Compound & Space group & Case & Method & Remark & Surface energy [J/m2] \\
\hline
orthorhombic V$_3$W$_3$Mo$_2$ & Immm, No. 71 & (100)-oriented surface, 6.1 Å film & PBEsol & doubtful: the cells may differ in a second way, such as a distortion that only some of them made, so their differences needn't come from the stated change & 3.67 \\
orthorhombic Cr$_4$Ni & Fmmm, No. 69 & (010)-oriented surface, 7.7 Å film & MEAM (force field) & - & 2.13 \\
tetragonal W$_2$IrRh & I4/mmm, No. 139 & (100)-oriented surface, 3.9 Å film & BLYP & doubtful: it includes the strain energy of another functional's geometry & 2.45 \\
orthorhombic SrMgSi & Pnma, No. 62 & (100)-oriented surface, 7.7 Å film & PBEsol & - & 1.08 \\
hexagonal UPdGa & P$\bar{6}$2m, No. 189 & (10$\bar{1}$0)-oriented surface, 5.9 Å film & LDA & doubtful: it includes the strain energy of another functional's geometry & 1.99 \\
tetragonal Hf$_4$ZrC$_5$ & I4/mmm, No. 139 & (110)-oriented surface, 4.6 Å film & r²SCAN & - & 1.91 \\
trigonal AlBNP & P3m1, No. 156 & (11$\bar{2}$0)-oriented surface, 9.5 Å film & TPSS & doubtful: it includes the strain energy of another functional's geometry & 1.26 \\
Tl2TiO3 & Pnma & (100) surface, 6.3 Å film & r²SCAN & - & 0.33 \\
trigonal Fe$_7$GaAl$_4$ & P$\bar{3}$m1, No. 164 & (10$\bar{1}$0)-oriented surface, 7.0 Å film & r²SCAN & doubtful: it includes the strain energy of another functional's geometry & 2.07 \\
orthorhombic Fe$_5$CoPt$_4$ & Pmmm, No. 47 & (110)-oriented surface, 6.5 Å film & PET-OMat-S (machine-learned potential) & - & 1.82 \\
monoclinic Ba$_2$SrIn$_2$As$_4$ & C2/m, No. 12 & (010)-oriented surface, 8.7 Å film & HSE06 & doubtful: it includes the strain energy of another functional's geometry & 0.70 \\
rhombohedral TiAu$_3$Zn$_3$ & R$\bar{3}$, No. 148 & (10$\bar{1}$1)-oriented surface, 11.0 Å film & PBEsol & - & 0.94 \\
rhombohedral La$_4$AuAg$_2$Ga & R$\bar{3}$m, No. 166 & (10$\bar{1}$0)-oriented surface, 7.6 Å film & HSE06 & doubtful: it includes the strain energy of another functional's geometry & 0.91 \\
BaInP & P4/nmm & (100) surface, 11.3 Å film & r²SCAN & - & 0.61 \\
orthorhombic PtAl$_3$ & Pnma, No. 62 & (100)-oriented surface, 6.8 Å film & HSE12s & doubtful: it includes the strain energy of another functional's geometry & 1.38 \\
orthorhombic Ga$_5$P$_2$AsSb$_2$ & Imm2, No. 44 & (010)-oriented surface, 8.1 Å film & HSE06 & - & 0.60 \\
monoclinic Ta$_2$SnO$_6$ & C2/m, No. 12 & (110)-oriented surface, 14.1 Å film & MACE-MPA-0 (machine-learned potential) & doubtful: the cells may differ in a second way, such as a distortion that only some of them made, so their differences needn't come from the stated change & 0.53 \\
Cs2TeO2F4 & C2/m & (010) surface, 6.3 Å film & r²SCAN & - & 0.25 \\
CrB-type yttrium monosilicide & Cmcm, No. 63 & (001)-oriented surface, 22.8 Å film & MACE-MPA-0 (machine-learned potential) & - & 1.31 \\
monoclinic SrLaCuTe$_3$ & P2$_1$/m, No. 11 & (010)-oriented surface, 6.6 Å film & r²SCAN & - & 0.63 \\
hexagonal YAuO$_2$ & P6$_3$/mmc, No. 194 & (10$\bar{1}$0)-oriented surface, 15.3 Å film & r²SCAN & - & 0.81 \\
Ti5Au2Al & I4/mmm & (100) surface, 8.0 Å film & HSE06 & doubtful: it includes the strain energy of another functional's geometry & 1.81 \\
orthorhombic ScTiN & Pnma, No. 62 & (100)-oriented surface, 10.6 Å film & PBEsol & doubtful: the cells may differ in a second way, such as a distortion that only some of them made, so their differences needn't come from the stated change & 1.90 \\
orthorhombic Ga$_3$PAs$_2$ & Cmc2$_1$, No. 36 & (110)-oriented surface, 11.6 Å film & PBEsol & - & 0.65 \\
trigonal La$_2$Pd$_6$B & P$\bar{3}$m1, No. 164 & (0001)-oriented surface, 21.2 Å film & r²SCAN+SOC & doubtful: it includes the strain energy of another functional's geometry & 0.93 \\
tetragonal ScTe$_4$ & P4/mcc, No. 124 & (100)-oriented surface, 12.6 Å film & PBEsol & - & 0.26 \\
orthorhombic MgHg$_4$SeTe$_4$ & Imm2, No. 44 & (010)-oriented surface, 4.6 Å film & HSE06 & doubtful: it includes the strain energy of another functional's geometry & 0.14 \\
Ga3N2P & Cmc21 & (010) surface, 8.8 Å film & HISS & doubtful: it includes the strain energy of another functional's geometry & 1.24 \\
tetragonal MgCuZn$_2$Se$_4$ & I$\bar{4}$2m, No. 121 & (100)-oriented surface, 8.4 Å film & PBEsol & - & 0.82 \\
trigonal Sr$_2$PtIn$_6$ & P$\bar{3}$m1, No. 164 & (10$\bar{1}$0)-oriented surface, 11.4 Å film & PET-OMat-S (machine-learned potential) & - & 0.43 \\
AgInSeTe & R3m & (11-20) surface, 8.9 Å film & BEEF-vdW & doubtful: it includes the strain energy of another functional's geometry & 0.14 \\
BaPt2GeBi & P21/m & (100) surface, 9.5 Å film & PET-MAD-S 1.6 (machine-learned potential) & - & 0.55 \\